With r²SCAN+D3(BJ), we obtain for the Cd_Sn defect (site 2 of 5) in Y₂Rh₃Sn₅ (Cmc2₁) (5% Cd doping) a density of states within about 0.4 eV of the Fermi level of 0.420 states/eV per atom.
With DFT-r2SCAN, we obtain for Ga₃AlN₂As₂ (P3m1) a density of states within about 0.4 eV of the Fermi level of 0.097 states/eV per atom.
With PET-OMAD-S (machine-learned potential), we obtain for Mg₄Pt₃ (R3̄m) a bulk modulus of 97 GPa.
Calculations on ScVPd₁₄ (P4/mmm) with DFT-r2SCAN yield a density of states within about 0.4 eV of the Fermi level of 1.070 states/eV per atom, a spin polarisation near the Fermi level of 16.85 % and a largest spin moment on one atom of 1.705 μB.
With DFT-PBEsol, we obtain for Pd₂AsTe (001) (P2₁/c) (8.6 Å thick film) a density of states within about 0.2 eV of the Fermi level of 0.499 states/eV per atom.
Calculations on Sr8TeSe5 (C2/m) with DFT-r2SCAN yield a density of 4.038 g/cm³, a mean distance to the nearest neighbour of 3.141 Å, a lattice constant a of 29.37 Å, a lattice constant b of 4.456 Å, a lattice constant c of 7.717 Å and a β of the conventional cell of 95.04 °.
Calculations on Al substituting for Fe in YFe2Ge2 (I4/mmm) (1 in 10) with SevenNet-l3i5 (machine-learned potential) yield a substitution energy of 0.06 eV.
Calculations on a neutral Ti-on-Ge antisite in HfTiGe (P4/nmm) (24-atom cell) with DFT-HSE06 yield a density of states within about 0.4 eV of the Fermi level of 0.604 states/eV per atom.
With DFT-r2SCAN, we obtain for Cd₂Zn₃S₂Te₃ (Cm) a volume of 27.3 Å³ per atom.
With DFT-HSE06, we obtain for a neutral Si vacancy in Cu3Si2 (R-3m) (35-atom cell, Si-rich) (remark: doubtful: it includes the strain energy of another functional's geometry) a formation energy of -0.12 eV.
Calculations on Pd₂AgZn₆ (P6̄2m) with SevenNet-0 (machine-learned potential) yield an elastic constant C44 of 5.12 GPa, a Poisson's ratio (Hill average) of 0.460, a longitudinal speed of sound in a polycrystal of 3.438 km/s, a transverse speed of sound in a polycrystal of 0.936 km/s and an elastic Debye temperature of 127.8 K.
With SevenNet-l3i5 (machine-learned potential), we obtain for the Au_Cu⁰ defect (4-fold site) in Ba₂AuCu₃As₄ (P4̄m2) (40-atom cell, chemical potentials of the pure elements) a formation energy of -0.04 eV.
Calculations on Na₂ZnSiSe₄ (I4̄) with PET-MAD-S 1.6 (machine-learned potential) yield an elastic constant C11 of 65.24 GPa, an elastic constant C12 of 24.66 GPa, an elastic constant C13 of 27.96 GPa, an elastic constant C33 of 26.82 GPa and an elastic constant C44 of 18.77 GPa.
Calculations on Ga2Al2Te5Se (P1) with DFT-PBEsol yield a formation energy of -0.38 eV per atom.
Calculations on Zr2Se (P63/mmc) with HSE12s yield a density of states within about 0.4 eV of the Fermi level of 0.468 states/eV per atom.
Calculations on the Y_Li⁰ defect in LiYS₂ (I4₁/amd) (32-atom cell, chemical potentials of the pure elements) with MACE-MPA-0 (machine-learned potential) yield a formation energy of -1.39 eV.